{"compound": "KAgTa2O6", "space_group": "#123", "system": "m/n superlattice, m = 1, n = 1", "method": "GGA-PBE", "average volume per atom [Å^3/atom]": 12.9}
{"compound": "ordered TiTa0.5Nb0.5Ru2", "space_group": "#123", "system": "m/n superlattice, m = 1, n = 1", "method": "MACE-MPA-0 (machine-learned potential)", "formation enthalpy [eV per atom]": -0.53}
{"compound": "Sc4AlGaN6", "space_group": "#59", "system": "m/n superlattice, m = 2, n = 2", "method": "GGA-PBE", "volumetric mass density [g/cc]": 4.613, "average distance from each atom to its closest neighbor [Å]": 2.167, "unit-cell parameter a [Å]": 3.114, "b [Å]": 4.489, "c lattice constant [Å]": 18.57, "average distance from Ga to its 6 nearest neighbors [Å]": 2.196}
{"compound": "Li2VS2", "space_group": "Fmm2", "method": "SevenNet-l3i5 (machine-learned potential)", "shear modulus (VRH average) [GPa]": 16.90, "Young's modulus (Voigt–Reuss–Hill average) [GPa]": 44.53, "highest Γ-point phonon frequency of the simulation cell [cm⁻¹]": 473.0}
{"compound": "Ni2SnBi", "space_group": "#187", "system": "m/n superlattice, m = 1, n = 1", "method": "optB88-vdW", "average volume per atom [Å^3/atom]": 18.7}
{"compound": "SbAsS2I2", "space_group": "P21/m", "system": "2 + 2 superlattice", "method": "DFT-LDA", "electron band mass [m_0]": 0.26}
{"compound": "InBiPBr", "system": "isolated sheet, double layer, interlayer rotation 180°, Bi at the Br top site", "method": "DFT-LDA", "calculated bandgap energy [eV]": 0.00}
{"compound": "WSSe", "system": "sheet, two layers, parallel, S over a hollow", "method": "PW91", "calculated min. direct gap [eV]": 1.099}
{"compound": "Ga3AsSb2", "space_group": "#156", "method": "revPBE+D3(BJ)", "calculated bandgap energy [eV]": 0.00}
{"compound": "Fe2CuPtNi4", "space_group": "#10", "system": "m/n superlattice, m = 2, n = 2", "method": "RPBE", "remark": "doubtful: it includes the strain energy of another functional's geometry", "formation enthalpy [eV per atom]": -0.03}
{"compound": "Ga2TeSe", "system": "sheet, two layers, parallel, Te over Ga", "method": "r²SCAN+D3(BJ)", "calculated bandgap energy [eV]": 1.36}
{"compound": "HfBiZn", "space_group": "#59", "system": "m/n superlattice, m = 2, n = 2", "method": "r2SCAN meta-GGA", "average volume per atom [Å^3/atom]": 24.6}
{"compound": "ordered ZnSe0.25S0.25Te0.5", "space_group": "#156", "system": "m/n superlattice, m = 1, n = 1", "method": "Stillinger-Weber (force field)", "elastic tensor component C44 [GPa]": 28.20}
{"compound": "Ba2AgAuBi2", "space_group": "P-6m2", "system": "1 + 1 superlattice", "method": "RPBE", "bulk modulus B0 [GPa]": 34}
{"compound": "RbLiSe", "space_group": "P4/nmm", "method": "r2SCAN meta-GGA", "average volume per atom [Å^3/atom]": 26.5}
{"compound": "Co2AgPd", "space_group": "P-6m2", "system": "3 + 3 superlattice", "method": "GGA-PBE", "density of states N(E) averaged over approximately EF ± 0.4 eV [states/eV per atom]": 1.125, "spin polarisation in the vicinity of the Fermi level [%]": -73.23, "maximum local spin moment [Bohr magnetons]": 1.935}